Simulation summary

Calculations on an O atom (bonded to 2 In and 2 Zn; 3.92 Å from the defect) at interstitial H (charge +1; as a hydroxyl; nearest metals Ga at 2.4 Å, Zn at 2.6 Å, Ga at 2.6 Å, In at 2.7 Å and In at 2.7 Å) in amorphous phase of InGaZnO4 (270 K/ps quench) with HSE06 on r2SCAN geometries (remark: such values missed their lab check; a learned potential made the glass) yield a quadrupole coupling C_Q of ¹⁷O of 5.01 MHz.